Calculated properties

Task: estimate the B2GP-PLYP-D3(BJ)//ωB97X-D3(BJ) result for the dissociation of SnO(OH)₂ into Sn(OH)₂ and O in the gas phase (remark: not checked against measurements).
Answer: ΔE_diss(0 K) 2.37 eV

Task: estimate the PBE0-D3(BJ)//ωB97X-D3(BJ) result for the gas-phase dissociation triaz → (CH3)2CHNNN + iPr (parent molecule: the neutral radical of the 1,3-diisopropyltriazenido ligand) (remark: not checked against measurements).
Answer: ΔE_diss(0 K) 0.67 eV

Q: What does B2GP-PLYP-D3(BJ)//ωB97X-D3(BJ) give for the gas-phase dissociation MoPhF5 → MoF5 + Ph (remark: not checked against measurements)?
A: The ΔE_diss(0 K) is 1.65 eV.

Q: What does B2GP-PLYP-D3(BJ)//ωB97X-D3(BJ) give for the gas-phase monomerization of [InF₃]2 (remark: not checked against measurements)?
A: The ΔE_diss(0 K) is 2.15 eV.

Q: What does r2SCAN-D4//ωB97X-D3(BJ) give for the gas-phase dissociation ZrF2(OH) → ZrF(OH) + F (remark: not checked against measurements; a ground state's spin is unsure)?
A: The ΔE_diss(0 K) is 6.92 eV.

Task: estimate the ωB97M-V//ωB97X-D3(BJ) result for the gas-phase dissociation GeCl3(OPh) → GeCl3 + OPh (remark: not checked against measurements).
Answer: ΔE_diss(0 K) 2.82 eV

Task: estimate the ωB97M-V//ωB97X-D3(BJ) result for the dissociation of IrI(CO)₃ into Ir(CO)₃ and I in the gas phase (remark: not checked against measurements).
Answer: ΔE_diss(0 K) 2.97 eV

Task: estimate the PBE0-D3(BJ)//ωB97X-D3(BJ) result for the gas-phase dissociation GeOF → GeO + F (remark: not checked against measurements).
Answer: ΔE_diss(0 K) 2.69 eV

Task: estimate the B2GP-PLYP-D3(BJ)//ωB97X-D3(BJ) result for gas-phase Cr(CO)₆ fragmentation yielding Cr(CO)₅ and CO (remark: not checked against measurements).
Answer: ΔE_diss(0 K) 2.05 eV

Task: estimate the r2SCAN-D4//ωB97X-D3(BJ) result for the dissociation of ReF₃ into ReF₂ and F in the gas phase (remark: not checked against measurements).
Answer: ΔE_diss(0 K) 4.90 eV

Q: What does CCSD(T)//ωB97X-D3(BJ) give for the gas-phase dissociation GaMe(tBu) → GaMe + tBu (remark: not checked against measurements)?
A: The ΔE_diss(0 K) is 1.00 eV.

Q: What does PBE0-D3(BJ)//ωB97X-D3(BJ) give for the gas-phase dissociation ZnMe(OPh) → Zn(OPh) + CH3 (remark: not checked against measurements)?
A: The ΔE_diss(0 K) is 3.15 eV.

Q: What does PBE0-D3(BJ)//ωB97X-D3(BJ) give for the dissociation of SeOBr₂ into SeOBr and Br in the gas phase (remark: not checked against measurements)?
A: The ΔE_diss(0 K) is 1.72 eV.

Task: estimate the CCSD(T)//ωB97X-D3(BJ) result for the gas-phase dissociation MgCl → Mg + Cl (remark: not checked against measurements).
Answer: ΔE_diss(0 K) 3.20 eV

Q: What does r2SCAN-D4//ωB97X-D3(BJ) give for the gas-phase dissociation AlMe3 → AlMe2 + CH3 (remark: not checked against measurements)?
A: The ΔE_diss(0 K) is 3.25 eV.

Task: estimate the r2SCAN-D4//ωB97X-D3(BJ) result for gas-phase GeCl(OH)₃ fragmentation yielding GeCl(OH)₂ and OH (remark: not checked against measurements).
Answer: ΔE_diss(0 K) 4.12 eV